Computed values

## tantalum pentoxide (Cmmm), Cl replacing O (site 1 of 3), 5% Cl
DFT (r2SCAN) results
remark: doubtful: the moment doesn't fit the electron count, so bands are partly filled on this k-mesh
net spin moment of the cell: 0.874 μB
largest spin moment on one atom: 0.276 μB

## Ga<sub>2</sub>TeSe (R3m), two-dimensional crystal, 1 layer
PBEsol+D3 results
remark: doubtful
electron affinity: 3.78 eV